HSE06 (relaxed in HSE06) + transition-state theory with r2SCAN prefactors predicts that interstitial hydrogen in amorphous InGaZnO4 quenched at 270 K/ps (number of atoms: 168, sample index: 5) (remark: a learned potential made the glass; the activation energy is too high, to judge by measurements) has a log10 of the defect diffusion coefficient in cm²/s for charge state +1 at 100 °C of -14.9, a log10 of the defect diffusion coefficient in cm²/s for charge state +1 at 200 °C of -12.0, a log10 of the defect diffusion coefficient in cm²/s for charge state +1 at 300 °C of -10.2 and a log10 of the defect diffusion coefficient in cm²/s for charge state +1 at 400 °C of -8.9.